1. alpha-quartz SiO₂(0001) bearing 9.7 geminal silanol groups per square nanometer, N atom (in C12H33N4Zr; bonded to 2 C and Zr; one of 3 alike) of reacted Zr(NEtMe)4 (turned into C12H33N4Zr (with H from the slab, on O)), coverage 0.70 per nm²: HSE06 ΔSCF on r²SCAN+rVV10 geometries (remark: not checked against measurements; other products may be lower) core-level N 1s binding-energy shift (relative to N bonded to 2 C and Zr in gaseous Zr(NEtMe)4) -0.01 eV